When LiNbCoAl [#216] is calculated with revM11 (remark: doubtful: the step to a band edge, which was taken from another method's bands, may not hold here), the computed electronic band gap is 5.49 eV.
When FeCo6Pd(11-20) [#156] (d_slab = 3.8 Å) is calculated with HSE12, the computed electronic band gap is 0.00 eV.
We ran HSE on Pd8AuSn2 [#12] and found that its computed electronic band gap is 0.00 eV.
We ran HSE on Mg2Hg2Zn3S7 [Cm] and found that its computed electronic band gap is 2.44 eV.
As measured, Pb3Se2Br2 (cubic) has a band gap of 1.48 eV. We ran r²SCAN on Pb3Se2Br2 [#2] and found that its computed electronic band gap is 1.52 eV.
When BaSrSi [#216] is calculated with PBEsol+D3(BJ), the computed electronic band gap is 0.50 eV.
We ran DFT-LDA on FeAl6Si2(10-10) [#189] (d_slab = 11.5 Å) and found that its computed electronic band gap is 0.00 eV.
We ran vdW-DF2 on Rh6Zn5B(001) [#71] (d_slab = 6.1 Å) and found that its computed electronic band gap is 0.00 eV.
We ran HSE on Co3IrPt4Si4 [#121] and found that its computed electronic band gap is 0.00 eV.
When a nanosheet of Zr2TiS6 [#12] (thickness 1 layer) is calculated with HSE06+D3, the computed electronic band gap is 1.52 eV.
When Co4CuSe8(001) [#216] (d_slab = 4.9 Å) is calculated with HSE, the computed electronic band gap is 0.00 eV.
We ran HSE on a slab model of the (101) surface of MgSc4Ag (~13 Å thick, outermost Sc replaced by Zr) and found that its computed electronic band gap is 0.00 eV.